Computed values

MoW3Se7Te (P3m1) / HSE06+D3(BJ) / energy of formation: -0.60 eV/atom
AuAlGeSe4 (I-4) / DFT (PBEsol) / bulk modulus: 40 GPa
tetragonal HfTiZr4Si4 (P4/m), (001) in-plane biaxial strain of -1% / r²SCAN+SOC / volume: 17.9 Å³/atom
tetragonal LaScSb (I4/mmm) / HSE06 hybrid DFT / calculated band gap: 0.00 eV
tetragonal TiNb4C4 (I4/m) / HSE03 / calculated band gap: 0.00 eV
triclinic Ca8Sn3GeP8 (P1) / PET-OMat-S (machine-learned potential) (remark: without LO-TO splitting) / top optical phonon: 305 cm-1
MgMo5Te8 (F-43m) / vdW-DF3-opt1 / shear modulus (Hill average): 18.35 GPa / Young's modulus (Hill average): 51.45 GPa / elastic constant C11: 112.4 GPa / elastic constant C12: 74.48 GPa / elastic constant C44: 17.96 GPa / Poisson's ratio (Hill average): 0.402
Co3AgAl3 (I4mm) / PET-OMat-S (machine-learned potential) / elastic constant C44: 4.37 GPa / Poisson's ratio (Hill average): 0.406